DFT results

## amorphous SiO₂ surface bearing 4.1 OH groups per nm², reaction C5H9O2* + H* → tBuCOOH at a full inhibitor layer of pivalic acid (bound by tBuCOOH + OH* → C5H9O2* + H2O; 2.8 per nm²), 1.45 nm² cell
HSE06-D3(BJ)//r²SCAN+rVV10 results
remark: r2SCAN+rVV10 missed its lab check on layers' densities and losses; an approximate top, which may be no true saddle; an unconfirmed saddle; one patch of a glass that a learned potential made; the saddle covers only part of the step; the slab has a lower form
energy barrier: 1.23 eV